formula	symmetry	case	functional	remark	result
Pr3O4Br	Cmcm	-	DFT (r2SCAN)	without LO-TO splitting	highest phonon wavenumber at q = 0 (without LO–TO splitting) 567 cm^-1
Ga4GeSb2Te	I-4	-	DD-RSH-CAM with spin-orbit coupling	-	computed VBM–CBM gap 0.79 eV
Ra₃WO₆	Fm-3m, No. 225	-	DFT (r2SCAN)	-	clamped-ion permittivity ε_∞ computed with the r2SCAN functional 4.21
Ag2MgSiTe4	I-4	pair: Ag Mg	a learned potential, in random cells that it relaxed and DFT didn't	-	ordering energy ΔE_ord from a machine-learned interatomic potential, in cells optimised with that potential and not with DFT 19 meV/atom